At the r2SCAN+rVV10 level, an O vacancy near the interface of amorphous HfO<sub>2</sub> on one-layer WS<sub>2</sub> (at a depth of 3.0 Å in amorphous HfO<sub>2</sub> from interface 2, 4-fold coordinated by Hf) (remark: one site in one model; one charge is only metastable; the same calculation in HSE06 missed its lab check) shows a defect level (+1/0) above the valence band edge of monolayer WS<sub>2</sub> of 2.11 eV.